Calculated properties

* a free-standing (100) film of 6 cation layers cut from polar orthorhombic (Pca21) HfO2, polar axis c, 1×2 cell, bare, doped with 1 Ca for Hf and 1 O vacancy per 51 Å² cell, dopants in the outermost cation layer: PBEsol on r²SCAN+rVV10 geometries (remark: the same calculation in r2SCAN+rVV10 missed its lab check; the doped film is only metastable; the doped film is only metastable with the dopants in the middle; includes a rearrangement of a face with the dopants in the middle) segregation energy from the film's middle (negative if favorable) -1.375 eV per Ca
* clean r-TiO2(110), reaction H2 → H* + H* (dissociative adsorption), periodic surface cell, 1.15 nm²: HSE06-D3(BJ)//r²SCAN+rVV10 (remark: r2SCAN+rVV10 missed its lab check on barriers; sensitive to the slab's thickness) activation barrier (from the adsorbed state) 0.80 eV, transition-state energy (relative to the separated reactants) 0.59 eV, overall barrier (largest rise from any state to a later one) 0.80 eV